| compound | space group | case | method | ΔH$_f$ [eV atom⁻¹] |
|---|---|---|---|---|
| W2AlB2 | P4/mbm | - | r2SCAN | -0.34 |
| SrPtF6 | R-3 | - | r2SCAN | -2.60 |
| ThTeS | Pnma, No. 62 | - | r²SCAN+rVV10 | -1.98 |
| MgTaO2N | P21/m | - | r²SCAN+rVV10 | -2.37 |
| PdAg$_{10}$Sb | C2/m, No. 12 | - | PBEsol | -0.02 |
| BaAuGe | P6$_3$/mmc, No. 194 | - | r2SCAN | -0.72 |
| alpha-BaZn2As2 | Pnma | - | r²SCAN+rVV10 | -0.85 |
| Ta4Si5As3 | P4mm | - | r2SCAN | -0.50 |
| ordered Cs$_{0.5}$K$_{0.5}$I | Fm-3m, No. 225 | - | r²SCAN+rVV10 | -1.71 |
| Pb$_2$BiF$_7$ | Cm, No. 8 | - | PBEsol | -2.35 |
| KBaBN$_2$ | Cmcm, No. 63 | - | PBE | -0.79 |
| DyMnSi | Pnma | no spin | r2SCAN | -0.27 |
| SrRu$_6$P$_4$ | P-6m2, No. 187 | - | r2SCAN | -0.65 |
| Li$_2$CaO$_2$ | P-3m1, No. 164 | - | r2SCAN | -2.46 |
| Ca2CuO2Cl | R-3m | - | r2SCAN | -2.44 |
| TlBa$_2$TaO$_6$ | Fm-3m, No. 225 | - | r²SCAN+rVV10 | -2.75 |
| MgZn2-type YTc$_2$ | - | - | PBE | -0.16 |
| ZnBeTe$_2$ | Pna2$_1$, No. 33 | - | HSE06 | -0.55 |
| NdRhGe$_3$ | I4mm, No. 107 | - | r2SCAN | -0.74 |
| layered double perovskite Cs$_4$Bi$_2$CdCl$_{12}$ | - | - | r²SCAN+rVV10 | -1.82 |
| ScOI | R-3m, No. 166 | - | HSE06+D3 | -2.71 |
| RbSnI$_2$Cl | Pnma, No. 62 | - | HSE06 | -1.15 |
| ThNiSn | F-43m | - | r²SCAN+rVV10 | -0.73 |
| NaAlS$_2$ | P3m1, No. 156 | - | r²SCAN+rVV10 | -1.16 |
| Ni2TaAl | Fm-3m | - | r2SCAN | -0.47 |
| Tl$_2$CaF$_4$ | I4/mmm, No. 139 | - | r²SCAN+rVV10 | -2.89 |
| La$_3$AsS$_3$ | R3c, No. 161 | - | r2SCAN | -2.32 |
| NdIr$_2$Si$_2$ | I4/mmm, No. 139 | - | r2SCAN | -1.15 |
| CsBi$_2$F$_7$ | Pmmn, No. 59 | non-spin-polarized | r2SCAN | -2.70 |
| Rb$_2$ZrO$_2$S | Cmcm, No. 63 | - | r²SCAN+rVV10 | -2.46 |
| KBi$_2$CuS$_4$ | Cmc2$_1$, No. 36 | - | PBEsol | -0.58 |
| bct erbium rhodium boride | - | - | r2SCAN | -0.64 |